With r2SCAN meta-GGA, we obtain for Cs₂AgAuH₆ (I4/mmm) a formation energy per atom of -0.18 eV per atom. With r2SCAN+U, we obtain for PbInNpCl6 (P-31c) an absolute value of the spin moment μ_S at the Np site (SOC included) of 3.58 μ_B and a net μ_spin (SOC) of 3.88 μB per formula unit. With r2SCAN meta-GGA, we obtain for CaIr₂Ga₅ (Immm) an electron occupation of the 5d subshell per iridium atom of 8.1, a barycentre of the filled part of the Ir 5d band referenced to the Fermi energy of -2.99 eV, an electron occupation of the 4s subshell per gallium atom of 1.1, a barycentre of the filled part of the Ga 4s band referenced to the Fermi energy of -6.70 eV, an electron occupation of the 4p subshell per gallium atom of 2.1 and a barycentre of the filled part of the Ga 4p band referenced to the Fermi energy of -3.84 eV. With r2SCAN meta-GGA, we obtain for Y₃Sc₄Se₈ (C2/m) a worst-axis resistivity scaling figure of merit ρ_0 × λ of 19.4 ×10⁻¹⁶ Ω m². With r2SCAN+rVV10, we obtain for Cs₂Sr₂BiSb (P4mm) an in-plane (ab) hole effective mass of 2.4 mₑ and a hole eff. mass (c direction) of 0.82 mₑ. With r2SCAN meta-GGA, we obtain for Sc₃Sn (Pm-3m) a CIELAB lightness of 73, a CIELAB a* of 1, a yellowness (b*) of -1 and a C* of 1. Calculations on Sc3Ag2 (I4/mmm) with r2SCAN meta-GGA yield an absorption cross section per unit volume of a small sphere in water from 400 to 700 nm of 26 μm²/μm³ and an absorption cross section per unit volume of a small sphere in water from 700 to 1350 nm of 8.6 μm²/μm³. Calculations on YScW₂N₆ (C2/c) with r2SCAN meta-GGA yield an average Y Bader charge of 2.15 e, an average Sc Bader charge of 1.99 e, an average W Bader charge of 2.50 e and an average N Bader charge of -1.52 e. With r2SCAN meta-GGA, we obtain for La₃CoSi₃ (C2/m) a largest spin magnetic moment in an atom-centered sphere of 1.32 μ_B. Calculations on InSn₂GeTe₄ (P2/m) with r2SCAN+rVV10 yield an EFG V_zz (In) of 0.68 ×10²¹ V/m², a (V_xx − V_yy)/V_zz at the In site of 0.73, a modulus of the indium nuclear quadrupole coupling e²Qq/h of 12.7 MHz, a highest In NQR frequency of 2.01 MHz, an EFG V_zz (Ge) of 0.29 ×10²¹ V/m² and a (V_xx − V_yy)/V_zz at the Ge site of 0.77. With r2SCAN meta-GGA, we obtain for KLi₆ZrO₆ (R-3m) an ω_p of 1.57 eV, an rms Fermi velocity ⟨v_F²⟩^(1/2) of 1.52 ×10⁵ m/s, a ρ_0λ product of 31.9 ×10⁻¹⁶ Ω m², a smallest intraband plasma frequency of 1.44 eV, an ω_p,max of 1.82 eV and a ρλ along the most favorable axis of 24.5 ×10⁻¹⁶ Ω m². Calculations on Pd₂P₂O₇ (palladium(II) diphosphate) (C2/c) with r2SCAN meta-GGA yield a formation energy per atom of -1.64 eV per atom. Calculations on InAl₄Se₇ (Pmn2₁) with r2SCAN+rVV10 yield an electron occupation of the 5s subshell per indium atom of 1.4, a band center ε_5s − E_VBM of occupied In states of -3.91 eV, an electron occupation of the 5p subshell per indium atom of 1.3, an electron occupation of the 3p subshell per aluminum atom of 1.6, an electron occupation of the 4p subshell per selenium atom of 4.6 and a band center ε_4p − E_VBM of occupied Se states of -2.57 eV. With r2SCAN meta-GGA, we obtain for Ca2Pd2Al (Immm) a mean Bader atomic volume of calcium of 14.7 Å³, a mean Bader atomic volume of palladium of 31.4 Å³ and a mean Bader atomic volume of aluminum of 16.6 Å³. Calculations on Nb₂PdSn (Immm) with r2SCAN meta-GGA yield an electron occupation of the 4d subshell per niobium atom of 4.3, a barycentre of the filled part of the Nb 4d band referenced to the Fermi energy of -2.05 eV, an electron occupation of the 4d subshell per palladium atom of 9.2, a barycentre of the filled part of the Pd 4d band referenced to the Fermi energy of -3.61 eV, an electron occupation of the 5s subshell per tin atom of 1.2 and a barycentre of the filled part of the Sn 5s band referenced to the Fermi energy of -8.37 eV. Calculations on ScCoAl (P-62m) with r2SCAN meta-GGA yield a magnetic moment per atom of 0.00 μB/atom. Calculations on Ca₂In (P6₃/mmc) with r2SCAN meta-GGA yield a CIELAB lightness of 82, a CIELAB a* of -3, a yellowness (b*) of 9 and a C* of 10. Calculations on SrAgGa₂Al (I-4m2) with r2SCAN meta-GGA yield a modulus of rigidity of 38.7 GPa, an E of 96.5 GPa, a ν of 0.25, a crystallographic density D_x of 5.68 g/cm^3, a bulk modulus of elasticity of 63.4 GPa and an elastic anisotropy index Aᵁ of 0.20. Calculations on SrIrAl₁₁ (C2/m) with r2SCAN meta-GGA yield a C11 of 177 GPa, a C12 of 58.9 GPa, a C13 of 58.7 GPa, a C22 of 178 GPa, a C23 of 63.4 GPa and a C33 of 105 GPa. With r2SCAN meta-GGA, we obtain for MnPd₄PtP (P4/mmm) an average Mn Bader charge of 1.03 e, an average Pd Bader charge of -0.11 e, an average Pt Bader charge of -0.68 e and an average P Bader charge of 0.09 e. Calculations on Zr₂NiGe (P2₁/m) with r2SCAN meta-GGA yield an electron occupation of the 4d subshell per zirconium atom of 3.0, a barycentre of the filled part of the Zr 4d band referenced to the Fermi energy of -1.88 eV, an electron occupation of the 3d subshell per nickel atom of 8.7, a barycentre of the filled part of the Ni 3d band referenced to the Fermi energy of -2.31 eV, an electron occupation of the 4s subshell per germanium atom of 1.4 and a barycentre of the filled part of the Ge 4s band referenced to the Fermi energy of -9.02 eV. With r2SCAN meta-GGA, we obtain for Y₆AgGa₅ (Cmmm) a volume of 23.0 Å3/atom. With r2SCAN meta-GGA, we obtain for Ta₂CuP (P2₁/m) an electron occupation of the 5d subshell per tantalum atom of 4.3, a barycentre of the filled part of the Ta 5d band referenced to the Fermi energy of -3.06 eV, an electron occupation of the 3d subshell per copper atom of 9.5, a barycentre of the filled part of the Cu 3d band referenced to the Fermi energy of -4.59 eV, an electron occupation of the 3p subshell per phosphorus atom of 3.7 and a barycentre of the filled part of the P 3p band referenced to the Fermi energy of -5.83 eV. Calculations on Heusler ScPd2In (Fm-3m) with r2SCAN meta-GGA yield a CIELAB lightness of 65, a CIELAB a* of 12, a yellowness (b*) of 0.00 and a C* of 12. Calculations on Au2Al (Pnnm) with r2SCAN meta-GGA yield an average Au Bader charge of -0.99 e and an average Al Bader charge of 1.97 e. Calculations on Sc3Ru2Zn (P-3m1) with r2SCAN meta-GGA yield a position of the reflectivity dip of 460 nm and a reflectance at the dip of 42 %. With r2SCAN meta-GGA, we obtain for Sr₂LaAg (P4mm) a formation energy per atom of -0.09 eV per atom. Calculations on ScCo₂B₂C (I4/mmm) with r2SCAN meta-GGA yield a minimum boron–carbon bond distance d_min of 1.49 Å, a minimum cobalt–boron bond distance d_min of 2.05 Å and a minimum scandium–carbon bond distance d_min of 2.36 Å. With r2SCAN+rVV10, we obtain for HgIn4P4S (R3m) an in-plane (ab) hole effective mass of 0.40 mₑ and a hole eff. mass (c direction) of 2.0 mₑ. With r2SCAN meta-GGA, we obtain for Hf₂MnCo (Fm-3m) an average Hf Bader charge of 1.24 e, an average Mn Bader charge of -1.15 e and an average Co Bader charge of -1.32 e. Calculations on CaYAuGa (P4mm) with r2SCAN meta-GGA yield a volume of 23.5 Å3/atom. Calculations on Sr₅Rh₂Zn₅ (C2/m) with r2SCAN meta-GGA yield an electron occupation of the 4d subshell per rhodium atom of 9.0, a barycentre of the filled part of the Rh 4d band referenced to the Fermi energy of -1.89 eV, an electron occupation of the 3d subshell per zinc atom of 10 and a barycentre of the filled part of the Zn 3d band referenced to the Fermi energy of -7.29 eV.